DFT results

According to RPBE//r2SCAN+rVV10, the reaction Al(NH3)2* + 3 F* → Al vacancy + AlF3(NH3)2(g) at a top Al atom (originally bonded to 3 O and 3 F) on fluorinated α-Al2O3(0001), with 15.3 F per nm² (1.37 nm² cell) (remark: not checked against measurements) has an etch product desorption energy of 0.24 eV.
At the r2SCAN+rVV10 level, the reaction Al(NMe2)3* → Al vacancy + Al(NMe2)3(g) at a top Al atom (originally bonded to 5 F) on α-AlF$_{3}$(01$\bar{1}$2), 5c site (1.92 nm² cell) (remark: not checked against measurements; a state may be metastable) shows an etch product desorption energy of 4.47 eV.
According to r2SCAN+rVV10, the reaction Zr(CF3COO)* + 3 F* → Zr vacancy + ZrF3(CF3COO)(g) at a top Zr atom (originally bonded to 6 F) on ZrF$_{4}$(100) in the β phase (1.54 nm² cell) (remark: not checked against measurements) has an etch product desorption energy of 4.12 eV.
At the rev-vdW-DF2//r2SCAN+rVV10 level, the reaction In(Me2amd)3* → In vacancy + In(Me2amd)3(g) (Me2amd = N,N'-dimethylacetamidinate) at a top In atom (originally bonded to 3 O and 3 F) on fluorinated (111) surface of cubic bixbyite In$_{2}$O$_{3}$, 3.4 F atoms/nm² (1.78 nm² cell) (remark: not checked against measurements; a state may be metastable) shows an etch product desorption energy of 2.75 eV.
According to RPBE//r2SCAN+rVV10, the reaction GaCl* + 2 F* → GaF2Cl(g) at the added Ga atom (originally bonded to 6 F) on (01$\bar{1}$2) GaF$_{3}$ with one additional GaF$_{3}$ unit (2.01 nm² cell) (remark: not checked against measurements) has an etch product desorption energy of 0.88 eV.
According to ωB97M-V//r2SCAN+rVV10, the reaction HfH2* + 2 F* → Hf vacancy + HfH2F2(g) at a top Hf atom (originally bonded to 6 F) on HfF$_{4}$(100) (1.52 nm² cell) (remark: not checked against measurements) has an etch product desorption energy of 3.57 eV.
According to rev-vdW-DF2//r2SCAN+rVV10, the reaction Mn(acac)2* + 2 H* (on O) → Mn vacancy holding 2 H + Mn(acac)2(g) at a top Mn atom (originally bonded to 5 O) on bare MnO(100) (1.35 nm² cell) (remark: not checked against measurements; a state may be metastable; a structure isn't fully relaxed) has an etch product desorption energy of 2.21 eV.
According to r2SCAN+rVV10, the reaction Co(NMe3)* + 2 Cl* → Co vacancy + CoCl2(NMe3)(g) at a top Co atom (originally bonded to 5 Cl) on CoCl$_{2}$(10$\bar{1}$4) (1.49 nm² cell) (remark: not checked against measurements) has an etch product desorption energy of 2.59 eV.